{"formula": "InSrO6I", "sg": "P312, no. 149", "case": "cell parameters taken from RaInO6I", "xc": "DFT-LDA", "orientationally averaged electronic relative permittivity ε_r,∞": 3.309, "n_∞ (orientational average)": 1.819}
{"formula": "Pt2CuAl", "sg": "Cmmm", "xc": "SCAN", "average DOS within approximately ±0.2 eV of the Fermi level [states/eV per atom]": 0.289, "Fermi-surface average of v_F [10⁵ m/s]": 8.011, "relative energy E_rel (reference: I4/mmm structure) [meV/atom]": 49.22}
{"formula": "LaFeF6", "sg": "Fm-3m", "case": "+1.6% biaxial strain in the (110) plane", "xc": "r2SCAN meta-GGA", "remark": "without LO-TO splitting", "highest Γ-point phonon frequency [cm⁻¹]": 593}
{"formula": "CaMg2Cd2", "sg": "I4/mmm", "case": "on the lattice of CaMg2Zn2", "xc": "DFT-LDA", "calculated bandgap energy [eV]": 0.0}